When IrIn2 [#225] is calculated with LDA (remark: without LO-TO splitting), the highest zone-center phonon frequency is 154 cm-1. We ran PET-OMAD-S (machine-learned potential) on Ca3Se2Te [#164] (remark: without LO-TO splitting) and found that its highest zone-center phonon frequency is 245 cm-1. We ran PET-OMAD-S (machine-learned potential) on Ta3Te [#223] (remark: without LO-TO splitting) and found that its highest zone-center phonon frequency is 217 cm-1. We ran PBEsol on Rb2GeF4Br2 [#139] (remark: without LO-TO splitting) and found that its highest zone-center phonon frequency is 552 cm-1. When Sc2GaN3 [P-3m1] is calculated with PET-OMAD-S (machine-learned potential) (remark: without LO-TO splitting), the highest zone-center phonon frequency is 647 cm-1. We ran PBEsol on Cr2Mn [#63] ((010) biaxial strain, ε = -0.8%) (remark: without LO-TO splitting) and found that its highest zone-center phonon frequency is 339 cm-1. When Nb2Pt [I4/mcm] is calculated with PET-MAD-S 1.6 (machine-learned potential) (remark: without LO-TO splitting), the highest zone-center phonon frequency is 264 cm-1. We ran MACE-MPA-0 (machine-learned potential) on MnRhCoSi [#216] (remark: without LO-TO splitting) and found that its highest zone-center phonon frequency is 291 cm-1. We ran PBEsol on Pb3Sn2S4Se [R3m] (-0.8% biaxial strain in the (0001) plane) (remark: without LO-TO splitting) and found that its highest zone-center phonon frequency is 233 cm-1. We ran PBEsol on NiCuAl2 [I-4m2] (remark: without LO-TO splitting) and found that its highest zone-center phonon frequency is 404 cm-1. We ran MACE-MPA-0 (machine-learned potential) on Fe5Ga [#65] (remark: without LO-TO splitting) and found that its highest zone-center phonon frequency is 280 cm-1. We ran AM05 on MnRh [#221] (remark: without LO-TO splitting) and found that its highest zone-center phonon frequency is 236 cm-1. When Zn5S4Te [#119] is calculated with r2SCAN+D3(BJ) (remark: without LO-TO splitting), the highest zone-center phonon frequency is 326 cm-1. We ran PBEsol on Sr2CuAl [#160] (remark: without LO-TO splitting) and found that its highest zone-center phonon frequency is 255 cm-1. We ran optB88-vdW on Be3ZnSe4 [#215] (under an applied pressure of 10 GPa) (remark: without LO-TO splitting) and found that its highest zone-center phonon frequency is 606 cm-1. We ran PET-OMat-S (machine-learned potential) on YVB4 [#191] (remark: without LO-TO splitting) and found that its highest zone-center phonon frequency is 787 cm-1. We ran MACE-MPA-0 (machine-learned potential) on Ba4La2AlInO2 [#139] (remark: without LO-TO splitting) and found that its highest zone-center phonon frequency is 232 cm-1. We ran PBEsol on TiGa2Al [I4/mmm] (remark: without LO-TO splitting) and found that its highest zone-center phonon frequency is 357 cm-1. When Fr5CuO2Te [P4/mmm] (-3% biaxial strain in the (110) plane) is calculated with PBEsol (remark: without LO-TO splitting), the highest zone-center phonon frequency is 627 cm-1. When Ta5V [#65] ((010) biaxial strain, ε = +1.5%) is calculated with r²SCAN (remark: without LO-TO splitting), the highest zone-center phonon frequency is 218 cm-1. We ran PBEsol on Y3InN [Pm-3m] (+0.75% biaxial strain in the (001) plane) (remark: without LO-TO splitting) and found that its highest zone-center phonon frequency is 425 cm-1. When Ti4ZnInN2 [P-6m2] (-1% uniaxial strain along [1-100]) is calculated with PBEsol (remark: without LO-TO splitting), the highest zone-center phonon frequency is 624 cm-1. We ran PBEsol on PtSbTe [#31] (remark: without LO-TO splitting) and found that its highest zone-center phonon frequency is 189 cm-1. When Hg4SnSe3Te2 [#160] is calculated with PET-OMAD-S (machine-learned potential) (remark: without LO-TO splitting), the highest zone-center phonon frequency is 142 cm-1.